Relaxed structures from a DFT study of the recoil ejection of H3O from the surface of initially bare monoclinic HfO2(-111), then modified (added HBr: 10.7 per nm²)

They can include metastable forms, forms that only their symmetry keeps from distorting, and reference structures, such as a clean host or a free molecule. Many lattices were held, and may come from another functional. Learned potentials proposed many of the starting structures, and made any amorphous part.

A slab (14 Br, 14 H, 36 Hf and 72 O atoms), relaxed in r2SCAN with the first 36 atoms held:
136
Lattice="11.8704 0 0 -4.9449 11.0328 0 0 0 28.3" pbc="T T F"
O 7.925 3.174 2
O 2.319 6.852 2
O -3.286 10.529 2
O 10.59 0.415 2.448
O 4.985 4.093 2.448
O -0.62 7.771 2.448
O 4.385 0.5 2.553
O -1.22 4.177 2.553
O 5.045 7.855 2.553
O 8.164 0.628 2.949
Hf 9.442 2.306 2.904
O 2.559 4.306 2.949
Hf 3.837 5.984 2.904
O -3.046 7.983 2.949
Hf -1.768 9.662 2.904
O 1.771 1.988 3.135
O 8.036 5.665 3.135
O 2.431 9.343 3.135
Hf 3.791 2.556 3.16
Hf -1.815 6.234 3.16
Hf 4.451 9.911 3.16
Hf 6.25 0.095 3.445
Hf 0.579 0.316 3.425
Hf 0.645 3.773 3.445
Hf 6.844 3.994 3.425
Hf 6.91 7.45 3.445
Hf 1.239 7.671 3.425
O 5.826 2.099 3.943
O 0.221 5.776 3.943
O 6.486 9.454 3.943
O -0.571 2.208 4.154
O 5.695 5.886 4.154
O 0.089 9.564 4.154
O 8.513 3.061 4.492
O 2.908 6.738 4.492
O -2.697 10.416 4.492
O 3.729 2.899 5.12
O -1.877 6.568 5.116
O 4.39 10.245 5.122
O 6.643 0.154 5.501
O 1.026 3.84 5.496
O 7.291 7.518 5.499
O 0.231 0.285 5.728
O 6.49 3.953 5.733
O 0.9 7.639 5.731
Hf 5.479 2.028 6.041
Hf -0.127 5.712 6.039
Hf 6.144 9.382 6.032
O 4.22 0.419 6.192
O -1.392 4.1 6.227
O 4.882 7.767 6.229
Hf -0.29 2.266 6.275
Hf 5.979 5.938 6.297
Hf 0.369 9.616 6.28
Hf -2.681 10.867 6.445
Hf 8.521 3.495 6.456
Hf 2.932 7.16 6.469
O -1.556 9.048 6.533
O 9.653 1.677 6.551
O 4.055 5.348 6.559
Hf 8.395 0.107 6.746
Hf 2.79 3.778 6.74
Hf -2.813 7.467 6.732
O 1.769 1.843 7.044
O 8.033 5.496 7.032
O 2.455 9.161 7.06
O 1.625 5.597 7.239
O -3.967 9.289 7.235
O 7.225 1.921 7.251
O 4.469 2.851 7.6
O -1.11 6.595 7.58
O 5.15 10.223 7.588
O -0.218 2.726 8.337
O 0.469 10.097 8.34
O 6.011 6.373 8.386
O -2.375 10.933 8.538
O 8.83 3.515 8.576
O 3.253 7.164 8.623
O 8.06 0.053 8.85
O -3.227 7.362 8.802
O 2.478 3.732 8.859
Hf 1.472 1.69 9.127
Hf 7.741 5.364 9.123
Hf 2.146 9.053 9.118
O 0.225 0.131 9.34
O 6.432 3.808 9.338
Hf 7.546 2.013 9.417
Hf 1.95 5.673 9.413
Hf -3.558 9.353 9.371
O 0.898 7.506 9.452
Hf 4.496 3.154 9.642
O 0.049 5.116 9.602
Hf -1.126 6.951 9.607
Hf 5.203 10.523 9.605
O 5.671 1.411 9.723
O 6.381 8.788 9.738
Hf -1.309 3.63 9.779
O -1.516 8.921 9.751
Hf -0.707 10.859 9.822
Hf 5.006 7.293 9.907
O 9.747 1.56 10.004
O 3.246 1.626 10.101
O -2.339 5.354 10.063
O 3.919 9.01 10.077
O 4.035 5.31 10.226
H 9.769 1.466 10.992
H 4.107 5.089 11.192
Br 0.449 2.672 11.524
O 1.766 5.699 11.546
Br 6.976 6.317 11.479
Br 1.165 9.983 11.556
Br 8.204 3.019 11.85
Br -2.867 10.369 11.81
H 0.879 5.904 11.938
H 2.444 6.131 12.136
Br 5.346 10.761 12.333
Br 4.612 3.297 12.379
Br -1.006 6.908 12.365
Br 4.063 7.309 12.646
H -1.167 8.61 13.687
H 3.568 1.955 13.831
H 6.687 9.327 13.84
H 3.838 8.881 13.994
H -1.472 10.099 14.398
O -1.201 9.153 14.531
H 3.559 10.424 14.454
O 3.679 9.5 14.776
Br 2.959 1.222 14.947
Br 7.047 1.277 14.949
Br 7.231 8.56 14.927
Br 1.597 5.14 15.147
H -0.334 9.069 15.094
H 2.822 9.219 15.297
H 1.405 6.491 15.604
H 6.451 0.233 15.753
Br 1.184 8.864 16.347
